DFT results

Calculations on the S-doped Cu Σ9(221) grain boundary (S replacing Cu at the open site) with LDA (SIESTA, on a learned potential's structure, single-ζ) yield a specific resistance of 0.7509 fΩ m².

With LDA (SIESTA, unrelaxed, minimal basis), we obtain for a (202̄1) grain boundary in ruthenium with interstitial oxygen at both site 1 and site 3 a specific resistance of 0.4173 fΩ m².

With LDA (SIESTA, unrelaxed, minimal basis), we obtain for a Σ13(510) copper grain boundary a specific resistance of 0.05878 fΩ m².

Calculations on a (21-30) grain boundary in Ru with its tight atom taken out with LDA (CP2K, on a learned potential's structure) yield a specific resistance of 0.6071 fΩ m².